Calculated properties

| Formula | Case | Functional | Remark | ¹⁷O quadrupolar coupling constant C_Q [MHz] |
|---|---|---|---|---|
| amorphous-phase InGaZnO4 | O atom (bonded to 2 In, 1 Ga and 1 Zn; 2.70 Å from the defect) at an O vacancy holding two H (charge +2; as one H on metal and a hydroxyl; the missing O was bonded to 2 Ga and 1 Zn; nearest metals Ga at 2.0 Å, Zn at 2.1 Å, Ga at 2.5 Å, Ga at 3.1 Å and In at 3.4 Å) | LAK on r2SCAN geometries | such values missed their lab check; a learned potential made the glass | -2.69 |